Simulation summary

| crystal | space group | system | method | result |
|---|---|---|---|---|
| orthorhombic Al3PAs2 | #44 | - | DFT-PBEsol | longest P bond length in the first coordination shell 2.390 Å |
| orthorhombic ordered Ga0.75Al0.25P | #38 | under 3 GPa | DFT-PBEsol | longest P bond length in the first coordination shell 2.336 Å; relative change in volume ΔV/V0 -3.217 % |